DFT results

1. reaction Mo(CH2CHCH2)Cp(CO)2* → Mo(CH2CHCH2)(CO)2* + (Cp)* on Mo(321) precovered with 10.8 H per nm², slab area 1.67 × 10⁻¹⁴ cm² per cell: harmonic transition-state theory on optB88-vdW//rev-vdW-DF2 (remark: the same calculation in rev-vdW-DF2 missed its lab check on clean surfaces' barriers; the barrier may be too high, as the path starts above the reactants' lowest state; may be too fast, as any rise to the separated fragments isn't counted) log10 of the reaction probability per collision from the gas (300 °C, if the layer doesn't block it) 0.0